Q: What does r²SCAN give for Ag17 Pt9 Sn1(10-11) in R3m, No. 160?
A: The surface formation energy is 1.1 J/m^2.